formula & theory & remark & result \\
\hline
bilayer CoPS3 & r²SCAN+rVV10 & - & perpendicular interlayer spring constant per unit area (k_⊥) 59.0 GPa/nm; shear stiffness 13.5 GPa/nm; spacing between the closest atomic planes of the two layers 3.271 Å \\
bilayer GaNH3F3 & r²SCAN+rVV10 & this method failed a lab check: normal stiffness & perpendicular interlayer spring constant per unit area (k_⊥) 76.3 GPa/nm \\